Computed values

Task: estimate the LAK on r2SCAN geometries result for an O atom (bonded to 1 In and 3 Zn; 2.93 Å from the defect) at an O vacancy holding one H (charge +1; as H on metal; the missing O was bonded to 2 In and 2 Zn; nearest metals Zn at 1.9 Å, In at 2.1 Å, In at 2.2 Å, Zn at 2.7 Å and Zn at 3.4 Å) in amorphous In-Zn-O with In:Zn = 1:2 (remark: such values missed their lab check; a learned potential made the glass; includes a lasting rearrangement of the glass).
Answer: quadrupole coupling C_Q of ¹⁷O -1.93 MHz

Q: What does HSE06+D3(BJ)//r2SCAN+rVV10 give for W_6 on hydroxylated monoclinic HfO$_2$(-111), terminal OH density 2.3 nm⁻², bridging OH density 2.3 nm⁻² (lowest-energy structure found, unreacted with the surface) (remark: the same calculation in r2SCAN+rVV10 missed its lab check; rests on an intact structure that is metastable against reacting with the surface; a lower structure may have been missed)?
A: The binding energy per atom against isolated adatoms (positive if bound) is 2.82 eV, the binding energy per atom against free atoms (positive if bound) is 5.16 eV and the energy to split into adsorbed clusters of 4 and 2 atoms is 5.02 eV.

Q: What does r2SCAN+rVV10 give for the reaction Si-O + NH3 → Si-NH2 + H-O of one molecule with one Si-O bond in amorphous Si$_{30}$B$_8$O$_{72}$ (borosilicate glass, 4 B : 15 Si) (at one 1.63 Å bond picked for a low transition state and for a low product, with the attacked Si bonded to 4 O, and the leaving O to 1 B and 1 Si at an angle of 137° to the bond) (remark: the glass is a bond-switching model)?
A: The zero-point correction to the energy of the molecule beside the bond before it reacts (relative to the free gas and the empty glass) is 0.14 eV, the zero-point correction to the transition-state energy (relative to the free gas and the empty glass) is 0.09 eV and the zero-point correction to the reaction energy (from the free gas and the empty glass) is 0.11 eV.

Task: estimate the DFT-r2SCAN result for Al$_3$Sc (Pm-3m, #221) (L1₂, sheared along [110] on (001), normal and other shear stresses relaxed) (remark: past the first instability in r2SCAN).
Answer: true shear stress (at 24.5% shear strain) 12.6 GPa, true shear stress (at 28% shear strain) 12.9 GPa, true shear stress (at 31.5% shear strain) 12.6 GPa and true shear stress (at 35% shear strain) 11.7 GPa

Task: estimate the r2SCAN on HSE06 geometries result for Sc on La's site in hexagonal La2O3 (P-3m1) (charge -1, spin 1/2, about Cs symmetry, nucleus: La with 7 O at 2.36 to 2.84 Å, 5.34 Å from the atom with the most spin) (remark: the cell is far too small for this state).
Answer: net spin on the atom (in its Voronoi cell) 0.062 electrons

Q: What does RPBE on r2SCAN geometries give for Cr on V's site in V2N (P-31m) (remark: not checked against measurements)?
A: The solution energy (against bulk Cr and bulk V) is 0.92 eV.

Q: What does DFT-r2SCAN give for interstitial chlorine diffusion in zinc-blende GaAs (path: the lowest for long-range travel, charge -1) (remark: this method missed its lab check)?
A: The lowest principal value of the saddle's elastic dipole less the ground state's orientation average (positive if it expands the crystal) is -4.7 eV, the middle principal value of the saddle's elastic dipole less the ground state's orientation average (positive if it expands the crystal) is -1.2 eV and the highest principal value of the saddle's elastic dipole less the ground state's orientation average (positive if it expands the crystal) is 10.0 eV.

Q: What does a mean-field microkinetic model on r2SCAN+rVV10//rev-vdW-DF2 (worse than guessing on published processes) give for thermal atomic layer deposition of MoSi$_2$ on the Si-terminated (10-11) surface of hexagonal MoSi$_2$ using MoF$_6$ followed by SiH$_3$N(CH$_3$)$_2$ (doses: 10 Pa for 2 s then 100 Pa for 10 s, with 5 s purges) (remark: this model missed its lab check; saturation is unsure, as dense layers rebuild the surface; a dose's limit may be the assumed depth at some temperatures)?
A: The lowest temperature of the ALD window (scanned from 50 to 400 °C) is 150 °C.

Q: What does r2SCAN ΔSCF on r2SCAN+rVV10 geometries give for a C atom (in C6H8N, which has no bond to the surface; bonded to H and 2 C; one of 5 alike) of reacted aniline (turned into C6H8N (with H from the slab, with no bond to the surface)) on OH-terminated α-Al$_2$O$_3$(0001) with terminal and bridging OH densities of 5.1 and 5.1 nm⁻², respectively (surface coverage 0.73 nm⁻²) (remark: other products may be lower)?
A: The core-level C 1s binding energy (from the vacuum level of the adsorbate-free surface, calibrated to one measured line) is 291.26 eV.

Q: What does DFT-HSE06 give for Sb on Hf's site in HfSiO4 (I41/amd) (net spin 0 μB at charge -3 and 1 μB at charge -4) (remark: one charge is never the lowest (negative U); such barriers missed their lab check, and real ones can be far lower)?
A: The classical capture barrier from the configuration-coordinate curves (electron capture at charge -3) is 0.13 eV and the Marcus capture barrier (electron capture at charge -3) is 0.12 eV.

Task: estimate the DD-PBE0 on HSE06 geometries result for a defect pair of a lithium substitutional on gallium and a titanium substitutional on gallium in β-Ga$_2$O$_3$ (charge +1, spin 1, on the Ga site with 4 O at a mean 1.84 Å and the Ga site with 6 O at a mean 2.00 Å, about C1 symmetry, nucleus: Ga with 4 O at 1.82 to 1.89 Å, 1.89 Å from the atom with the most spin) (remark: the isotropic part lacks core polarization).
Answer: isotropic ⁶⁹Ga hyperfine coupling a -39.1 MHz and axial ⁶⁹Ga hyperfine coupling b (A∥ = a + 2b) 0.63 MHz

Q: What does DFT-HSE06 give for a defect pair of substitutional gallium and substitutional platinum in Si-I (charge 0, spin 1/2, about Cs symmetry, nucleus: Si with 3 Si at 2.34 to 2.36 Å and 1 Pt at 2.35 Å, 2.35 Å from the atom with the most spin)?
A: The net spin on the atom (in its Voronoi cell) is 0.211 electrons, the net s spin on the atom (in its PAW sphere) is 0.011 electrons and the net p spin on the atom (in its PAW sphere) is 0.080 electrons.

Q: What does HSE06-D3(BJ)//r2SCAN+rVV10 with a ωB97M-V cluster correction give for the reaction O-H* + O-Cu(dmap)* → (O)2Cu* + Hdmap (later ligand exchange; following O-H* + Cu(dmap)2 → O-Cu(dmap)* + Hdmap; the grafted Cu is bonded to one O of the surface; dmap = 1-dimethylamino-2-propoxo) on amorphous SiO2 with 4.1 OH per nm² (1.45 nm² cell) (remark: r2SCAN+rVV10 missed its lab check on barriers; may be largely strain; one patch of a glass that a learned potential made)?
A: The activation barrier (from the start of the path) is 0.28 eV, the reverse barrier (from the adsorbed products) is 0.50 eV and the overall barrier (largest rise from any state to a later one, desorption included) is 3.01 eV.

Task: estimate the LAK on r2SCAN+rVV10 geometries result for R3m γ-InSe with 3.12% Si_In (Si concentration 5.3×10²⁰ cm⁻³) (bulk van der Waals crystal, ordered neutral dopants on the site next to 3 Se and 1 In in the layer's upper half along z, lattice fixed at undoped-host r2SCAN+rVV10 values, 3m site, without spin-orbit coupling) (remark: not checked against measurements; another form is close in energy, and other methods may prefer it).
Answer: number of free electrons per dopant 1

Q: What does HISS give for a Si vacancy near the interface of HfO2/SiO2 on Si0.75Ge0.25(001) strained to Si (1.6 Å into the Si0.75Ge0.25 from interface 4, the lower (001) face of Si0.75Ge0.25 against SiO2, at a site bonded to 4 Si, Fermi level at the VBM of Si0.75Ge0.25, against Si) (remark: one site in one model; the defect moves or rebonds away from this site; includes a wider rearrangement of the stack; not checked against measurements)?
A: The formation energy (charge +1) is 2.94 eV.

Task: estimate the DFT-r2SCAN result for a free-standing [100] NW (diameter 0.98 nm) of Rh (Fm-3m, #225) (temperature 300 K, axial current flow, 21 atoms in the 1D unit cell) (remark: not checked against measurements; magnetic here, unlike the bulk, perhaps spuriously; functionals differ widely on its moments; another spin state competes).
Answer: ballistic conductance per cross-sectional area 1.24 ×10¹⁵ S/m², ratio to the bulk's ballistic conductance per area 0.520, ratio to the bulk's conductivity (at the same constant relaxation time) 0.279 and share of the ballistic conductance in the majority spin channel 53 %

Task: estimate the DFT-r2SCAN result for the V_Mo–P complex in Mo$_3$Al (Pm-3n, #223) (remark: not checked against measurements).
Answer: log10 of the vacancies per host atom needed to trap half of the P (100 °C) -93.1, log10 of the vacancies per host atom needed to trap half of the P (400 °C) -51.9 and log10 of the vacancies per host atom needed to trap half of the P (800 °C) -32.9

Q: What does DFT-HSE06 give for a manganese substitutional on titanium in antiferrodistortive SrTiO$_3$ (charge -2, spin 5/2, about Ci symmetry, nucleus: Ti with 6 O at 1.81 to 2.03 Å, 3.88 Å from the atom with the most spin, mean of 4 alike) (remark: not checked against measurements; some of the distortion may be the host's own)?
A: The quadrupole coupling eQVzz/h of ⁴⁷Ti is -24.3 MHz and the field-gradient asymmetry η is 0.24.

Q: What does HSE06 on r2SCAN geometries give for an O atom (bonded to 1 In and 2 Ga; 2.63 Å from the defect) at interstitial H (charge -1; as H on metal; nearest metals Ga at 1.5 Å, In at 2.7 Å, Ga at 2.8 Å, Ga at 3.5 Å and Ga at 3.6 Å) in amorphous In-Ga-O with In:Ga = 1:2 (remark: such values missed their lab check; a learned potential made the glass; usually not the lowest form at this charge; includes a lasting rearrangement of the glass)?
A: The quadrupole coupling C_Q of ¹⁷O is 4.93 MHz.

Task: estimate the DFT-r2SCAN result for W on Hf's site next to interstitial H in HfZrO4 (Pc) (net spin 2 μB at charge +1 and 1 μB at charge 0, in a metastable form at charge +1).
Answer: mass-weighted displacement ΔQ between the charge states (+1/0) 3.95 amu^½ Å and largest displacement of an atom between the charge states (+1/0) 1.05 Å

Q: What does LAK on r2SCAN geometries give for a Zn atom (bonded to 4 O; 3.28 Å from the defect) at interstitial H (charge -1; as a hydroxyl; nearest metals Zn at 2.3 Å, Zn at 2.5 Å, In at 2.8 Å, Zn at 3.3 Å and In at 3.3 Å) in amorphous In-Zn-O with In:Zn = 1:1 (remark: such values missed their lab check; a learned potential made the glass; it may ionize in a larger cell; metals trap two of the electrons, and in HSE06 such forms are almost never as stable as charge +1)?
A: The quadrupole coupling C_Q of ⁶⁷Zn is 33.5 MHz.

Task: estimate the r2SCAN on r2SCAN+rVV10 geometries result for the reaction Ge-Ge + HF → Ge-F + H-Ge of one molecule with one Ge-Ge bond in GeSe in the amorphous state (at one 2.5 Å bond picked for a low product, with the attacked Ge bonded to 3 Se and 1 Ge, and the leaving Ge to 4 Ge at angles of 82°, 107° and 112° to the bond) (remark: barely checked against measurements; a learned potential made the glass; probably about 0.2 eV too low, to judge by coupled cluster on molecules).
Answer: transition-state energy (relative to the free gas and the empty glass) 1.37 eV and activation barrier (from the molecule's lowest state beside the bond) 1.17 eV

Q: What does DD-PBE0 on HSE06 geometries give for C on O's site next to Sr on Zr's site in monoclinic ZrO2 (P21/c) (charge -1, spin 1/2, on the O site with 3 Zr at a mean 2.09 Å, about C1 symmetry, nucleus: Sr with 6 O at 2.29 to 2.50 Å, part of the defect, 2.9 Å from the atom with the most spin) (remark: the isotropic part lacks core polarization)?
A: The isotropic ⁸⁷Sr hyperfine coupling a is 1.61 MHz and the axial ⁸⁷Sr hyperfine coupling b (A∥ = a + 2b) is -0.24 MHz.

Task: estimate the optB86b-vdW on r2SCAN geometries result for Fe on Al's site in Ni2Al3 (P-3m1) (the lowest of the inequivalent sites) (remark: not checked against measurements).
Answer: solution energy (against bulk Fe and bulk Al) 1.82 eV

Q: What does rev-vdW-DF2 give for the reaction H2O* → OH* + H* on Ru(0001) precovered with 1.9 (Cp) per nm² (1.59 nm² cell) (remark: this method missed its lab check on clean surfaces' barriers)?
A: The activation barrier from the adsorbed reactant is 0.62 eV and the reverse activation barrier from the separately adsorbed products is 1.15 eV.

Task: estimate the LAK on r2SCAN geometries result for a Ga atom (neighbours O at 1.83, 1.83 and 1.84 Å; nearest metal Zn at 2.91 Å; 1.91 Å from the defect) at an O vacancy (charge +1; the missing O was bonded to 3 Ga and 1 Zn; nearest metals Ga at 1.7 Å, Ga at 1.9 Å, Ga at 2.3 Å, Zn at 2.4 Å and Ga at 3.1 Å) in amorphous Ga-Zn-O with Ga:Zn = 1:2 (remark: a learned potential made the glass; this form is never the stable one in HSE06).
Answer: net s spin on the atom (in its PAW sphere) 0.021 electrons, net p spin on the atom (in its PAW sphere) 0.050 electrons and net d spin on the atom (in its PAW sphere) 0.014 electrons

Task: estimate the ωB97M-V/SMD//B3LYP-D4 result for the second intermediate formed when H$_2$O$_2$, without breaking its O-O bond, cleaves the Zr-O bond of Zr(OH)F$_2$-OZr(OH)$_3$ (cluster model of ZrO$_2$) in water (3 further explicit waters, etchant at 1 mol/L, a path on which the metal first binds the new group; at this point: with the bond whole and a new group other than water on the metal).
Answer: Zr-O Wiberg bond order (bond to the leaving group) 0.79, intrinsic atomic orbital charge on the central Zr 1.74 e and intrinsic atomic orbital charge on the leaving O -0.84 e

Q: What does ωB97M-V//ωB97X-D3(BJ) give for the gas-phase ligand exchange Ru(CH3)Cp(CO)2 + Zn(C2H5)2 → Ru(C2H5)Cp(CO)2 + Zn(C2H5)(CH3) (remark: not checked against measurements)?
A: The reaction enthalpy at 298 K is -16.7 kJ/mol, the Gibbs energy of reaction at 100 °C and 1 bar is -17.4 kJ/mol, the Gibbs energy of reaction at 200 °C and 1 bar is -17.6 kJ/mol, the Gibbs energy of reaction at 300 °C and 1 bar is -17.7 kJ/mol and the Gibbs energy of reaction at 400 °C and 1 bar is -17.9 kJ/mol.

Q: What does HSE06 on r2SCAN geometries give for a Ga atom (bonded to 4 O; 3.62 Å from the defect) at an O vacancy holding one H (charge +1; as H on metal; the missing O was bonded to 2 Ga and 2 Zn; nearest metals Zn at 1.7 Å, Ga at 1.9 Å, Ga at 2.3 Å, Zn at 2.4 Å and Ga at 3.4 Å) in amorphous In-Ga-Zn oxide (In:Ga:Zn = 1:3:2) (remark: such values missed their lab check; a learned potential made the glass)?
A: The quadrupole coupling C_Q of ⁷¹Ga is 8.1 MHz.

Task: estimate the r2SCAN on r2SCAN+rVV10 geometries result for a slab model of the tetragonal Hf$_{0.5}$Zr$_{0.5}$O$_2$ (101) surface (P42/nmc, free-standing, 6 cation layers) (orientation referred to a 3.6 × 3.6 × 5.2 Å cell, alternate Hf and Zr planes, clean slab, 1 Ca replacing Hf and 1 O vacancy per 45 Å² lateral cell, dopants at the surface cation layer) (remark: the same calculation in r2SCAN+rVV10 missed its lab check; the doped film is only metastable; the doped film is only metastable with the dopants in the middle; includes a rearrangement of a face with the dopants in the middle).
Answer: segregation energy from the film's middle (negative if favorable) -1.390 eV per Ca

Task: estimate the r2SCAN on HSE06 geometries result for a defect pair of a beryllium substitutional on silicon and a nitrogen substitutional on carbon in 4H-SiC (P6$_3$mc, #186) (4H polytype, charge 0, spin 1/2, on the hexagonal site of C and the hexagonal site of Si, about Cs symmetry, nucleus: Be with 2 C at 1.81 to 1.82 Å and 1 N at 1.89 Å, part of the defect, 2.22 Å from the atom with the most spin) (remark: the sign means little, as η is near 1).
Answer: quadrupole coupling eQVzz/h of ⁹Be 1.25 MHz

Q: What does HSE06 on r2SCAN geometries give for cubic BN (F-43m) with Se/(Se+N) = 1.56% (1.3×10²¹ cm⁻³) (regularly spaced neutral dopants, constrained to the pristine r2SCAN cell, no SO coupling) (remark: not checked against measurements)?
A: The dopant scattering potential for electrons (rms matrix element times cell volume, between states 1.74 Å⁻¹ apart and 0.00 eV from the band edge) is 54 eV Å³.